Th$_{2}$(CN$_{2}$)N$_{2}$ (No. 164), temperature: 300 by r2SCAN meta-GGA -> κ$_{ph}$ ∥ c (300 K, BTE, r2SCAN) 3.84 W/(m K), lattice thermal conductivity enhancement on isotopic purification at 300 K (r2SCAN) 0.03 %
ZnBeTe$_{2}$ (No. 122), temperature: 300 by r2SCAN+rVV10 -> κ$_{ph}$ ∥ c (300 K, BTE, r2SCAN) 15.90 W/(m K)
monoclinic Cu$_{2}$SiS$_{3}$, temperature: 300 by r2SCAN meta-GGA -> κ$_{ph}$ ∥ c (300 K, BTE, r2SCAN) 4.58 W/(m K); vs expt.: thermal conductivity 1.2 W/(m K) (low-temperature allotrope, polycrystal, 298 K)